MgLaAuGa in F-43m was studied in HSE, where its formation energy equals -0.6 eV per atom. Within r²SCAN, SrCuP in P-6m2 is found to have a Debye temperature from elastic wave velocities of 383.5 K. RhAl2In in I-4m2, no. 119 was studied in GGA-PBEsol, where its resistivity–mean free path product in the basal plane equals 10.80 10⁻¹⁶ Ω m² and its ρλ product along [001] equals 14.30 10⁻¹⁶ Ω m². Within evGW@r2SCAN, Ca4AsSbO in I4mm, no. 107 is found to have a theoretical VBM–CBM gap of 2.6 eV. BeO in P63/m, no. 176 was studied in SCAN, where its theoretical VBM–CBM gap equals 7.0 eV. Measurements on BeO (wurtzite, P63mc) find a band gap of 10.59 eV. ZrTe in P-6m2, no. 187 (+2.4% biaxial strain in the (10-10) plane, other dimensions held) was studied in PET-OMat-S (machine-learned potential) (remark: without LO-TO splitting), where its highest Γ-point phonon frequency equals 188 cm^-1. Hf2TiS3Se2Te in Cm, no. 8 was studied in r2SCAN+D3(BJ), where its cell volume per atom equals 24 Å³/atom. CoNi2Ga in P4/mmm was studied in PBEsol+DMFT, where its maximum PM-phase persistent d-shell moment equals 1.176 Bohr magnetons, its largest equal-time local magnetic moment of any d shell equals 1.670 Bohr magnetons and its m*/m_band equals 3.098.